{"compound": "Hf3Zn2", "space_group": "P4/mmm, no. 123", "method": "DFT-r2SCAN", "real relative permittivity (n² − k²) at 633 nm": 4.2, "imaginary part of the dielectric function at 633 nm": 23}
{"compound": "Y6GeSb3Se2", "space_group": "C2/m, no. 12", "method": "r2SCAN+rVV10", "real relative permittivity (n² − k²) at 633 nm": 7.8, "imaginary part of the dielectric function at 633 nm": 11}
{"compound": "LaTiRh2Al", "space_group": "I-4m2", "method": "DFT-r2SCAN", "real relative permittivity (n² − k²) at 633 nm": 5.1, "imaginary part of the dielectric function at 633 nm": 20}
{"compound": "Ti6WGa5", "space_group": "C2/m, no. 12", "method": "DFT-r2SCAN", "real relative permittivity (n² − k²) at 633 nm": 3.1, "imaginary part of the dielectric function at 633 nm": 25}
{"compound": "Sc2Fe3Co", "space_group": "P63/mmc, no. 194", "method": "DFT-r2SCAN", "real relative permittivity (n² − k²) at 633 nm": -5.1, "imaginary part of the dielectric function at 633 nm": 19}
{"compound": "La2Ag15In2", "space_group": "R-3m, no. 166", "method": "DFT-r2SCAN", "real relative permittivity (n² − k²) at 633 nm": -12, "imaginary part of the dielectric function at 633 nm": 11}
{"compound": "ThIn", "space_group": "Pbcm, no. 57", "method": "DFT-r2SCAN", "real relative permittivity (n² − k²) at 633 nm": -5.2, "imaginary part of the dielectric function at 633 nm": 28}
{"compound": "Y2TiGaN", "space_group": "P4/mmm, no. 123", "method": "DFT-r2SCAN", "real relative permittivity (n² − k²) at 633 nm": 3.3, "imaginary part of the dielectric function at 633 nm": 21}
{"compound": "CaMg3Ni", "space_group": "Cmmm, no. 65", "method": "DFT-r2SCAN", "real relative permittivity (n² − k²) at 633 nm": -13, "imaginary part of the dielectric function at 633 nm": 16}
{"compound": "SrCu6Sn2", "space_group": "P4/mmm, no. 123", "method": "DFT-r2SCAN", "real relative permittivity (n² − k²) at 633 nm": -9.3, "imaginary part of the dielectric function at 633 nm": 17}
{"compound": "LaRh2GaAs", "space_group": "P4/nmm, no. 129", "method": "DFT-r2SCAN", "real relative permittivity (n² − k²) at 633 nm": 0.55, "imaginary part of the dielectric function at 633 nm": 14}
{"compound": "Co2AlSi", "space_group": "P4/mmm, no. 123", "method": "DFT-r2SCAN", "real relative permittivity (n² − k²) at 633 nm": 7.4, "imaginary part of the dielectric function at 633 nm": 9.1}